Compound  Case  Functional  Remark  Result
SiH3Cl* → SiH2Cl* + H* on the Ni-terminated (100) surface of δ-Ni2Si (b < a < c setting) with 2.9 PF3/nm² preadsorbed  1.05 nm² cell  harmonic transition-state theory on r2SCAN+rVV10//rev-vdW-DF2  the same calculation in rev-vdW-DF2 missed its lab check on clean surfaces' barriers; the layer rearranges into a higher form than its reference, and a lower one may exist  log10 of the backward rate constant in site⁻¹ s⁻¹ at 300 °C and unit coverages 8.9
the reaction RhCp(CO)* → Rh(CO)* + (Cp)* on Rh(100)  -  harmonic transition-state theory on r2SCAN+rVV10//rev-vdW-DF2  the same calculation in rev-vdW-DF2 missed its lab check on barriers  log10 of the backward rate constant in site⁻¹ s⁻¹ at 300 °C and unit coverages 5.0
decomposition of SiCl3OH* to SiCl2OH* + Cl* over silicon-terminated Mo3Si(110) with preadsorbed oxygen (11.8 atoms/nm²)  1.35 nm² cell  harmonic transition-state theory on rev-vdW-DF2  this method missed its lab check on clean surfaces' barriers; the surface itself rearranges; the layer rearranges into a lower form than its reference; the layer has a lower arrangement that the search missed  log10 of the backward rate constant in site⁻¹ s⁻¹ at 300 °C and unit coverages 2.3
reaction Ir(MeCp)(cod)* → Ir(cyclo[CCH2CH2CHCHCH2CH2CH])(MeCp)* + H* on Ir(100)  cod: 1,5-cyclooctadiene  harmonic transition-state theory on rev-vdW-DF2  this method missed its lab check on barriers; an adsorbate's ring lies on the surface, and has nearly left its metal  log10 of the backward rate constant in site⁻¹ s⁻¹ at 300 °C and unit coverages -20.7
the reaction Ni(CO)4* → Ni(CO)3* + CO* on Al/Ni-terminated NiAl(110)  -  harmonic transition-state theory on rev-vdW-DF2  this method missed its lab check on barriers; no saddle was found on the path  log10 of the backward rate constant in site⁻¹ s⁻¹ at 300 °C and unit coverages 9.6; log10 of the reactive sticking coefficient at 300 °C 0.0
the reaction SiH3Cl* → SiH2Cl* + H* on Si-terminated C54-TiSi2(111) precovered with 1.7 C6H6 per nm²  1.82 nm² cell  harmonic transition-state theory on RPBE//rev-vdW-DF2  -  log10 of the backward rate constant in site⁻¹ s⁻¹ at 300 °C and unit coverages 7.4; log10 of the reactive sticking probability at 300 °C, assuming no blocking by the layer -6.5
surface dissociation of HI* to H* + I* on Mo(321) precovered by iodine (6.3 atoms nm⁻²)  1.11 nm² cell  harmonic transition-state theory on r2SCAN+rVV10//rev-vdW-DF2  the same calculation in rev-vdW-DF2 missed its lab check on clean surfaces' barriers  log10 of the backward rate constant in site⁻¹ s⁻¹ at 300 °C and unit coverages -4.5
CH3OH* + F* -> CH3O* + HF* on Pt (111)  -  harmonic transition-state theory on RPBE//rev-vdW-DF2  -  log10 of the backward rate constant in site⁻¹ s⁻¹ at 300 °C and unit coverages 12.3
reaction CoCl2* → CoCl* + Cl* on Co/Si-terminated CoSi(100) precovered with 8.5 Cl per nm²  1.17 nm² cell  harmonic transition-state theory on RPBE//rev-vdW-DF2  the surface itself rearranges; the layer rearranges into a higher form than its reference, and a lower one may exist; an adsorbed state may be short-lived; the barrier may be too high, as the path starts above the reactants' lowest state; the products may have a lower form, or attract; only an estimate, as no saddle converged  log10 of the backward rate constant in site⁻¹ s⁻¹ at 300 °C and unit coverages 5.7
surface reaction SiHCl3_ad → SiHCl2_ad + Cl_ad on Si-terminated WSi2(112) (tetragonal phase) in the presence of 6.4 coadsorbed Br per nm²  1.24 nm² cell  harmonic transition-state theory on rev-vdW-DF2  this method missed its lab check on clean surfaces' barriers; the surface itself rearranges; the layer rearranges into a higher form than its reference, and a lower one may exist; the layer has a lower arrangement that the search missed; the barrier may be too high, as the path starts above the reactants' lowest state  log10 of the backward rate constant in site⁻¹ s⁻¹ at 300 °C and unit coverages -1.9
reaction Al(hfac)* → Al* + hfac* on Al-terminated θ-CuAl2(001) precovered with 8.2 F per nm²  1.83 nm² cell, hfac: hexafluoroacetylacetonate  harmonic transition-state theory on rev-vdW-DF2  this method missed its lab check on clean surfaces' barriers; the surface itself rearranges; the layer rearranges into a lower form than its reference; an adsorbed state may be short-lived; the barrier may be too high, as the path starts above the reactants' lowest state; the layer rearranges into a higher form than its reference, and a lower one may exist; may include a further rebuilding of the surface  log10 of the backward rate constant in site⁻¹ s⁻¹ at 300 °C and unit coverages 0.7
the reaction Hf(cyclo[C(CH2)CHCHCHCH])(CH3O)(MeCp)(CH3)* → Hf(CH3O)(MeCp)(CH3)* + cyclo[C(CH2)CHCHCHCH]* on Si-terminated HfSi(210) (axes b < c < a)  -  harmonic transition-state theory on optB88-vdW//rev-vdW-DF2  the same calculation in rev-vdW-DF2 missed its lab check on barriers  log10 of the backward rate constant in site⁻¹ s⁻¹ at 300 °C and unit coverages -0.3
dissociation of adsorbed HCl into Cl* and H* on Ru(0001) at a Cl precoverage of 6.9 nm⁻²  1.02 nm² cell  harmonic transition-state theory on RPBE//rev-vdW-DF2  the saddle is mainly another motion than the bond's breaking  log10 of the backward rate constant in site⁻¹ s⁻¹ at 300 °C and unit coverages 7.0
decomposition of SiH2Cl2* to SiH2Cl* + Cl* over silicon-terminated TaSi2(10-12) with preadsorbed iodine (6.5 atoms/nm²)  1.53 nm² cell  harmonic transition-state theory on optB88-vdW//rev-vdW-DF2  the same calculation in rev-vdW-DF2 missed its lab check on clean surfaces' barriers; the surface itself rearranges; an adsorbed state may be short-lived; the layer rearranges into a higher form than its reference, and a lower one may exist; the search may have missed a lower arrangement of the layer  log10 of the backward rate constant in site⁻¹ s⁻¹ at 300 °C and unit coverages 7.3
Al(CH3)3* → Al(CH3)2* + CH3* over Al3Sc(111) terminated by Al and Sc, Cl precoverage 8.6 nm⁻²  1.16 nm² cell  harmonic transition-state theory on r2SCAN+rVV10//rev-vdW-DF2  the same calculation in rev-vdW-DF2 missed its lab check on clean surfaces' barriers; the layer rearranges into a higher form than its reference, and a lower one may exist  log10 of the backward rate constant in site⁻¹ s⁻¹ at 300 °C and unit coverages -2.2
reaction Sc(N(CH3)2)2* + H* → Sc(N(CH3)2)* + HN(CH3)2* on Sc/Si-terminated ScSi(010) (axes c < a < b)  -  harmonic transition-state theory on r2SCAN+rVV10//rev-vdW-DF2  the same calculation in rev-vdW-DF2 missed its lab check on barriers; the saddle is only one stage's, and another may be higher; DFT didn't follow the whole path  log10 of the backward rate constant in site⁻¹ s⁻¹ at 300 °C and unit coverages 11.8
Al(CH3)I* → Al(CH3)* + I* on Cu(111)  -  harmonic transition-state theory on RPBE//rev-vdW-DF2  -  log10 of the backward rate constant in site⁻¹ s⁻¹ at 300 °C and unit coverages 10.9
bond scission in Mo(NH3)(CO)6* to give Mo(CO)6* and NH3* on a β-Mo2N(001) slab terminated by Mo and N atoms  -  harmonic transition-state theory on r2SCAN+rVV10//rev-vdW-DF2  the same calculation in rev-vdW-DF2 missed its lab check on barriers; the program warned about an electronic state; only an estimate, as no saddle converged  log10 of the backward rate constant in site⁻¹ s⁻¹ at 300 °C and unit coverages -9.7
the reaction Si2H6* → 2 SiH3* on Si-terminated tetragonal MoSi2(112) precovered with 1.8 C6H6 per nm²  1.65 nm² cell  harmonic transition-state theory on RPBE//rev-vdW-DF2  an adsorbed state may be short-lived  log10 of the backward rate constant in site⁻¹ s⁻¹ at 300 °C and unit coverages -4.6
the reaction SiClI3* → SiClI2* + I* on Ni/Si-terminated NiSi(010) (axes b < a < c)  -  harmonic transition-state theory on RPBE//rev-vdW-DF2  it probably has a faster way to split; no saddle, as the path falls straight to the products; a reactant or product has no intact minimum  log10 of the backward rate constant in site⁻¹ s⁻¹ at 300 °C and unit coverages 2.9
step SiF4* → SiF3* + F* on Si-precovered CsCl-type RuSi(110) (Ru/Si termination, 14.4 Si nm⁻²)  0.97 nm² cell  harmonic transition-state theory on r2SCAN+rVV10//rev-vdW-DF2  the same calculation in rev-vdW-DF2 missed its lab check on clean surfaces' barriers; the surface itself rearranges  log10 of the backward rate constant in site⁻¹ s⁻¹ at 300 °C and unit coverages 2.4
decomposition of Si2H6* to SiH3SiH2* + H* over silicon-terminated NiSi2(111) with preadsorbed nickel (15.6 atoms/nm²)  1.15 nm² cell  harmonic transition-state theory on r2SCAN+rVV10//rev-vdW-DF2  the same calculation in rev-vdW-DF2 missed its lab check on clean surfaces' barriers; the surface itself rearranges  log10 of the backward rate constant in site⁻¹ s⁻¹ at 300 °C and unit coverages 11.4; log10 of the reactive sticking coefficient at 300 °C 0.0
the reaction CoCl2* → CoCl* + Cl* on Si-terminated CoSi2(111) precovered with 6.3 I per nm²  1.12 nm² cell  harmonic transition-state theory on RPBE//rev-vdW-DF2  the layer has a lower arrangement that the search missed; the saddle has no imaginary mode on a rigid slab; counts from the reactant's rearranged layer; the top may be too high, as its layer is in a higher form than the reactant's  log10 of the backward rate constant in site⁻¹ s⁻¹ at 300 °C and unit coverages 0.6; log10 of the reactive sticking probability at 300 °C, assuming no blocking by the layer -6.2
reaction Ru(EtCp)2* → Ru(cyclo[C(CH2CH2)CHCHCHCH])(EtCp)* + H* on Al/Ru-terminated RuAl(110)  -  harmonic transition-state theory on rev-vdW-DF2  this method missed its lab check on barriers; an adsorbate's ring lies on the surface, and has nearly left its metal  log10 of the backward rate constant in site⁻¹ s⁻¹ at 300 °C and unit coverages -5.6
decomposition of surface-bound SiCl3F to surface-bound SiCl3 and F on Si-terminated ZrSi2(021) (c < a < b)  -  harmonic transition-state theory on RPBE//rev-vdW-DF2  a lower path, on which other bonds change too, may exist; DFT didn't follow the whole path  log10 of the backward rate constant in site⁻¹ s⁻¹ at 300 °C and unit coverages -2.6; log10 of the reactive sticking coefficient at 300 °C -16.4
reaction Ta(N(CH3)2)2* → Ta(N(CH3)2)* + N(CH3)2* on Al-terminated Al3Ta(110) precovered with 17.2 Al per nm²  1.4 nm² cell  harmonic transition-state theory on rev-vdW-DF2  this method missed its lab check on clean surfaces' barriers; the surface itself rearranges; an adsorbed state may be short-lived; a lower path, on which other bonds change too, may exist  log10 of the backward rate constant in site⁻¹ s⁻¹ at 300 °C and unit coverages 4.1
SiH3SiHSiH3* → SiH3SiH* + SiH3* on the Si-terminated TiSi(210) surface (b < c < a)  -  harmonic transition-state theory on RPBE//rev-vdW-DF2  -  log10 of the backward rate constant in site⁻¹ s⁻¹ at 300 °C and unit coverages 10.0
Si3H8* + I* → SiH3SiH2SiH2* + HI* step on Si-terminated NbSi2(10-12) bearing an I precoverage of 5.2 atoms per nm²  1.53 nm² cell  harmonic transition-state theory on rev-vdW-DF2  this method missed its lab check on clean surfaces' barriers; the layer rearranges into a higher form than its reference, and a lower one may exist; the barrier may be too high, as the path starts above the reactants' lowest state; the surface itself rearranges  log10 of the backward rate constant in site⁻¹ s⁻¹ at 300 °C and unit coverages 0.9
reaction NiCp(NO)* → Ni(NO)* + (Cp)* on Ni(111)  -  harmonic transition-state theory on optB88-vdW//rev-vdW-DF2  the same calculation in rev-vdW-DF2 missed its lab check on barriers; a ligand is bound by another atom than usual; only an estimate, as no saddle converged  log10 of the backward rate constant in site⁻¹ s⁻¹ at 300 °C and unit coverages 6.2
reaction AlH(CH3)2* → AlH(CH3)* + CH3* on Al-terminated γ-TiAl(110) precovered with 3.7 CH3CH(CH3)O per nm²  1.37 nm² cell  harmonic transition-state theory on optB88-vdW//rev-vdW-DF2  the same calculation in rev-vdW-DF2 missed its lab check on clean surfaces' barriers; the layer rearranges into a higher form than its reference, and a lower one may exist; the search may have missed a lower arrangement of the layer; the barrier may be far too high, as the top wasn't joined to the reactant; no saddle, as the path falls straight to the products; further bonds break past the saddle  log10 of the backward rate constant in site⁻¹ s⁻¹ at 300 °C and unit coverages -0.3
reaction Co(iPr-amd)2* + H* → Co(iPr-amd)* + HiPr-amd* on Co(0001)  HiPr-amd: N,N'-diisopropylacetamidine, iPr-amd: N,N'-diisopropylacetamidinate  harmonic transition-state theory on r2SCAN+rVV10//rev-vdW-DF2  the same calculation in rev-vdW-DF2 missed its lab check on barriers; its magnetic state may differ from rev-vdW-DF2's; DFT didn't follow the whole path  log10 of the backward rate constant in site⁻¹ s⁻¹ at 300 °C and unit coverages 7.2